Calculated properties

## amorphous As40Ge10Te50
r2SCAN+rVV10 results
remark: a learned potential made the glass; this method failed its lab check; its conductivities tend to be low
Allen–Feldman κ at 100 K: 0.123 W/m·K
Allen–Feldman κ at 150 K: 0.128 W/m·K
Allen–Feldman κ at 200 K: 0.130 W/m·K
Allen–Feldman κ at 250 K: 0.131 W/m·K
Allen–Feldman κ at 400 K: 0.132 W/m·K
Allen–Feldman κ at 500 K: 0.132 W/m·K

## amorphous As43Sb18Se39 (at.%)
r2SCAN+rVV10 results
remark: a learned potential made the glass; this method failed its lab check; its conductivities tend to be low
Allen–Feldman κ at 600 K: 0.159 W/m·K